First-principles data

Formula	Space group	Method	Remark	Average electron speed at the Fermi level [10⁵ m/s]
GaRhSr2	R3m, #160	hybrid DFT (HSE06)	doubtful	5.063